DFT results

compound & case & method & remark & computed average energy of the lowest majority-spin dopant band in the gap above the VB edge [eV] & computed bottom of the lowest in-gap impurity band (majority spin) above the VBM [eV] & computed top of the lowest majority-spin impurity-derived gap band above E_v [eV] & filling fraction of the lowest in-gap impurity band in the majority spin channel [%] & share on O of the lowest majority-spin impurity band in the gap [%] & percentage of the lowest majority-spin in-gap impurity band on the neighbors of O [%] \\
\hline
O_P-doped InAlP2 (P-4m2) at 1.56% site fraction, 3.4×10²⁰ O/cm³ & neutral dopants arranged periodically in an ordered alloy, fixed undoped r2SCAN cell, without spin-orbit interaction & TASK on r²SCAN geometries & not checked against measurements & 0.53 & 0.37 & 0.58 & 100 & 12 & 37 \\